| Crystal | Method | Computed bandgap of the bottom layer [eV] | Computed bandgap of the top layer [eV] |
|---|---|---|---|
| SnSe2 on ZnPS3 | HSE06 with r2SCAN's spin-orbit shift | 3.43 | 1.45 |
| WTeS/PtTeSe vdW heterojunction | HSE06 with r2SCAN's spin-orbit shift | 1.13 | 1.65 |